First-principles data

At the HSE06-D3(BJ) on r2SCAN+rVV10 geometries level, one Xe atom on free-standing monolayer h-BN with a 16-atom hole (four rings, fused as in pyrene) whose 10 rim atoms each carry one H (in its physisorption well on the upper side, the relaxed defect's two sides differing and one being called the upper) shows a calculated Γ–Γ electronic gap with 122 membrane atoms per supercell of 5.78 eV.
According to r2SCAN+rVV10, one NO molecule on a freestanding single h-BN layer with a 10-atom fused double-ring pore whose 8 rim atoms are each mono-H-terminated (the relaxed defect's two sides differ, and one is called the upper, in its physisorption well on the upper side on the way in) has a calculated Γ–Γ electronic gap with 94 membrane atoms per supercell of 1.04 eV.